Computed values

clean Ru(0001) surface, one impact of a neutral 50 eV Ar atom, normal incidence, aimed 0.1 Å from the center of the widest gap in the top layer, impact parameters 1.46 and 1.58 Å to two top-layer Ru atoms, slab temperature 0 K, depth measured from the topmost host atom (negative above it) by r2SCAN molecular dynamics (remark: one trajectory, not a mean) -> ΔE_pot(t = 185.6 fs) 24.17 eV, ΔE_pot(t = 687.6 fs) 8.37 eV